Task: estimate the GGA-PBE result for La3YO6 in Cm (remark: doubtful: it includes the strain energy of another functional's geometry).
Answer: formation energy -3.50 eV/atom

Q: What does GGA-PBE give for AlCo in R-3m (spins ferromagnetic)?
A: The magnetic moment is 0.34 μB/atom.

Q: What does EAM (force field) give for CuTi in R-3m (remark: doubtful: it relaxed to a cell whose proportions differ from the given one's by over 8%)?
A: The bulk modulus is 90 GPa.

Q: What does PBE+D3(BJ) give for MnMgPCl in R3m (remark: not the ground state)?
A: The volume is 18.8 Å³/atom.

Q: What does LDA give for TiV3O8 in P2/m (at 10 GPa)?
A: The magnetic moment is 0.23 μB/atom.

Q: What does HSE give for MnCr3Se4 in P2/m (+3.6% uniaxial strain along [100])?
A: The largest spin moment on one atom is 4.318 μB.

Task: estimate the LDA result for Mo2AlC MAX phase in P63/mmc (at 3 GPa).
Answer: density of states within about 0.2 eV of the Fermi level 0.500 states/eV per atom

Task: estimate the r²SCAN result for Ag3Ni2Sr in P6/mmm (-1% biaxial strain in the (0001) plane) (remark: doubtful).
Answer: density of states within about 0.2 eV of the Fermi level 0.484 states/eV per atom

Q: What does MACE-MPA-0+D3(BJ) (machine-learned potential) give for Mg2SnTe3 in Immm?
A: The bulk modulus is 46 GPa.

Task: estimate the GGA-PBE result for Ta2HfCaO8 in P2 (remark: doubtful).
Answer: electron effective mass 2.23 m_e

Task: estimate the GGA-PBE result for NiMgO2 in R-3m.
Answer: largest spin moment on one atom 1.584 μB

Task: estimate the PBE+D3(BJ) result for trigonal Te (+3.6% biaxial strain in the (0001) plane, other dimensions held) (remark: doubtful: the gap is so narrow that the bands may be crossed or inverted).
Answer: calculated smallest direct gap 0.145 eV
When unstrained Te (P3121) is measured, the band gap is 0.33 eV (298 K).

Task: estimate the RPBE result for a nanosheet of SnZrS2Se2 (-3% biaxial strain in its plane) (remark: doubtful).
Answer: work function 5.59 eV

Task: estimate the GGA-PBE result for Ag2SrAs2 in P4/nmm.
Answer: volume 22.8 Å³/atom

Q: What does GGA-PBEsol give for Au2Pb3O5F2 in I4/mmm?
A: The formation energy is -0.79 eV/atom.

Q: What does SevenNet-l3i5 (machine-learned potential) give for ordered In0.5Ga0.25Al0.25N in Cm?
A: The volume is 13.5 Å³/atom.

Task: estimate the PET-OMat-S (machine-learned potential) result for W2NbCN2 in P3m1.
Answer: lowest optical phonon at the zone centre (negative if imaginary) 22.14 cm⁻¹

Task: estimate the PET-OMat-S (machine-learned potential) result for NbHfO4 in P2_12_12.
Answer: shear modulus (Hill average) 66.71 GPa, Young's modulus (Hill average) 180.2 GPa, Poisson's ratio (Hill average) 0.350, longitudinal speed of sound in a polycrystal 6.221 km/s, transverse speed of sound in a polycrystal 2.985 km/s and elastic Debye temperature 431.8 K

Task: estimate the GGA-PBE result for ordered Mg0.5Cd0.25Hg0.25Te in Cm (+2% biaxial strain in the (010) plane, other dimensions held).
Answer: electron effective mass 0.09 m_e

Task: estimate the SCAN result for ordered GaSe0.5S0.5 in R3m (remark: doubtful: it includes the strain energy of another functional's geometry).
Answer: formation energy -0.66 eV/atom

Task: estimate the GGA-PBEsol result for ordered KTa0.5Nb0.5O3 in P4/mmm (+3.6% shear strain between [100] and [001]) (remark: doubtful).
Answer: hole mass (harmonic mean over directions) 1.482 m_e

Task: estimate the r²SCAN result for α-Ga2O3 in R-3c (+1.2% biaxial strain in the (0001) plane).
Answer: energy relative to the unstrained cell 4.446 meV/atom and mean in-plane stress, positive in tension 5.923 GPa

Task: estimate the LDA result for ordered GeS0.25Se0.25Te0.5 in C2/m (at 2 GPa).
Answer: lattice constant a 13.03 Å, lattice constant b 3.962 Å, lattice constant c 6.861 Å, density 6.255 g/cm³, mean distance to the nearest neighbour 2.735 Å and shortest distance from Se to its first shell of neighbours 2.745 Å

Q: What does LDA (VWN) give for YSc2N3 in P-3m1 (+1% biaxial strain in the (0001) plane, other dimensions held)?
A: The density of states within about 0.4 eV of the Fermi level is 0.042 states/eV per atom.